Computed values

When the (001) surface of GdScGe (I4/mmm) (15.5 Å film) is calculated with HSE, the DOS within ~0.2 eV of E_F is 0.335 states/eV per atom, the spin polarisation near the Fermi level is 40.10 % and the maximum local spin moment is 7.429 μ_B.
When the (010) surface plane of Ta2W4Mo (Cm, monoclinic) (11.2 Å thick film) is calculated with r2SCAN+SOC, the DOS within ~0.2 eV of E_F is 0.591 states/eV per atom.
When the (110) surface of Sc4Ni5Zn (P4/mmm) (6.6 Å film) is calculated with r²SCAN, the DOS within ~0.2 eV of E_F is 0.668 states/eV per atom.
When the (100) surface of Nb2WMo4 (Fmm2) (7.9 Å film) is calculated with GGA-PBEsol, the DOS within ~0.2 eV of E_F is 0.918 states/eV per atom.
When the (110) surface of Fe3PtNi2 (P4/mmm) (7.3 Å film) is calculated with HSEsol, the DOS within ~0.2 eV of E_F is 0.311 states/eV per atom and the maximum local spin moment is 3.465 μ_B.
We ran GGA-PBEsol on MgSc2Au2 (P4/mbm, tetragonal) and found that its DOS within ~0.2 eV of E_F is 0.837 states/eV per atom.
We ran HSE on the (110) surface plane of Heusler VNi2Al (4.1 Å thick film) and found that its DOS within ~0.2 eV of E_F is 0.410 states/eV per atom.
When Mg2Y3Au3In (Amm2, orthorhombic) is calculated with TASK, the DOS within ~0.2 eV of E_F is 0.584 states/eV per atom.
When the (10-10) surface of Y3PdIn2Al3 (P-62m) (6.2 Å film) is calculated with r²SCAN, the DOS within ~0.2 eV of E_F is 0.878 states/eV per atom.
When the (110) surface plane of Hf2MoPd (P4/mmm, tetragonal) (9.3 Å thick film) is calculated with HSE, the DOS within ~0.2 eV of E_F is 0.675 states/eV per atom.
When the (100) surface plane of IrPt3 (P4/nmm, tetragonal) (4.1 Å thick film) is calculated with r²SCAN, the DOS within ~0.2 eV of E_F is 1.997 states/eV per atom.
When the (001) surface plane of VPt5Ni6 (Immm, orthorhombic) (5.6 Å thick film) is calculated with r²SCAN (remark: doubtful), the DOS within ~0.2 eV of E_F is 1.107 states/eV per atom, the spin polarisation near the Fermi level is -55.11 % and the maximum local spin moment is 1.017 μ_B.